Computed values

RuAl (Pm-3m), Cr on Al's site
functional: RPBE
remark: it's magnetic in only some functionals
local magnetic moment of the Cr defect atom, positive when parallel to the cell's total moment: 0.81 μ_B

scandium trialuminide (Pm-3m), Cr_Al
functional: RPBE
local magnetic moment of the Cr defect atom, positive when parallel to the cell's total moment: 3.24 μ_B